amorphous 1:3:2 indium-gallium-zinc oxide, Ga atom (neighbours O at 1.82, 1.84, 1.84 and 1.86 Å; nearest metal Zn at 2.99 Å; 4.45 Å from the defect) at an O vacancy (charge +1; the missing O was bonded to 2 Ga and 2 Zn; nearest metals Zn at 1.4 Å, Ga at 1.8 Å, Zn at 2.3 Å, Ga at 2.3 Å and Ga at 3.4 Å) by LAK on r²SCAN geometries (remark: not checked against measurements; a learned potential made the glass; the isotropic part lacks core polarization; this form is never the stable one in HSE06) → Fermi contact term of the ⁶⁹Ga nucleus 47.7 MHz, principal ⁶⁹Ga hyperfine coupling constant of smallest magnitude 45.4 MHz, intermediate-magnitude principal component of the gallium-69 hyperfine interaction 45.6 MHz, gallium-69 principal hyperfine parameter A of largest magnitude 52.3 MHz
the gas-phase dissociation Al(SiH3)⁻ → Al + SiH3⁻ by ωB97M-V//ωB97X-D3(BJ) (remark: not checked against measurements) → dissociation energy (T = 0 K) 1.59 eV
amorphous 1:3:6 indium-gallium-zinc oxide, O atom (bonded to 1 Ga and 2 Zn; to 1 Ga and 3 Zn without the defect; 2.86 Å from the defect) at an O vacancy holding one H (charge -1; as H on metal; the missing O was bonded to 2 Ga and 2 Zn; nearest metals Ga at 1.3 Å, Zn at 1.8 Å, Zn at 2.0 Å, Zn at 3.1 Å and Ga at 3.6 Å) by r2SCAN (remark: such values missed their lab check; a learned potential made the glass; metals trap two of the electrons, and in HSE06 such forms are almost never as stable as charge +1; includes a lasting rearrangement of the glass) → C_Q(¹⁷O) 4.39 MHz, quadrupolar asymmetry parameter ηQ 0.56
bare W(110) versus amorphous Si3N4 with surface densities of 4.3 nm⁻² NH2 and 4.3 nm⁻² NH, initial uptake of tricarbonyl(cycloheptatriene)molybdenum after the inhibitor 3-hexyne (100 Pa; a full layer wherever it stays), at 10 Pa precursor by transition-state theory on optB88-vdW//r²SCAN+rVV10 (no better than guessing on published processes) (remark: r2SCAN+rVV10 missed its lab check on sticking probabilities; first steps on ideal surfaces, not a film's selectivity; one patch of a glass that a learned potential made; the limits are for a further step that takes 1 s or no time; the slab has a lower form; this approach missed its lab check on selectivity; uptake on W(110) is rough) → lower estimate of log10 of the relative uptake rate, W(110) vs. Si3N4, at T = 150 °C -29.7, lower estimate of log10 of the relative uptake rate, W(110) vs. Si3N4, at T = 250 °C -24.6, lower estimate of log10 of the relative uptake rate, W(110) vs. Si3N4, at T = 350 °C -21.0, upper bound on log10 of the uptake-rate ratio, W(110) to Si3N4, at 150 °C -7.7, upper bound on log10 of the uptake-rate ratio, W(110) to Si3N4, at 250 °C -6.8, upper bound on log10 of the uptake-rate ratio, W(110) to Si3N4, at 350 °C -6.1
the gas-phase dissociation SbH⁺ → Sb + H⁺ by ωB97M-V//ωB97X-D3(BJ) (remark: not checked against measurements) → dissociation energy (T = 0 K) 7.40 eV
bare TiN(100), hexamethyldisilazane adsorbed, 1.16 nm² cell by r²SCAN+rVV10 → change in the surface-normal dipole moment per cell on adsorption, positive if its positive end is on the vacuum side 0.22 e Å, Δφ on adsorption -0.37 eV, ΔE_ZPE of adsorption 0.03 eV, entropy of adsorption in the harmonic approximation at 250 °C and 1 bar -203 J/(mol K)
one Xe atom on free-standing monolayer h-BN with a ten-atom hole (two fused rings) whose 8 rim atoms each carry one H, transition state for passage through the defect, whose two faces differ after relaxation, one taken as the upper by r²SCAN+rVV10 → sheet deformation energy 0.44 eV, total magnetic moment 0.00 μB
elementary step Al(C2H5)3* + RhCl(CO)2* → Al(C2H5)3Cl* + Rh(CO)2* on Al/Rh-terminated RhAl(110) by harmonic transition-state theory on r²SCAN+rVV10//rev-vdW-DF2 (remark: the same calculation in rev-vdW-DF2 missed its lab check on barriers; a lower path, on which other bonds change too, may exist) → log₁₀(k1/s⁻¹), forward step, per site with θ = 1 for each adsorbed reactant, T = 200 °C 9.1, log₁₀(k1/s⁻¹), forward step, per site with θ = 1 for each adsorbed reactant, T = 300 °C 9.8, log₁₀(k1/s⁻¹), forward step, per site with θ = 1 for each adsorbed reactant, T = 400 °C 10.3, log₁₀(k_−1/s⁻¹), reverse step, per site with θ = 1 for each reacting adsorbate, T = 300 °C 8.4